Computed values

formula	system	theory	E_strain [meV atom⁻¹]	σ_shear [GPa]
δ-titanium mononitride	shear strain of +1.8% between the [110] and [001] directions	MEAM (force field)	1.459	2.724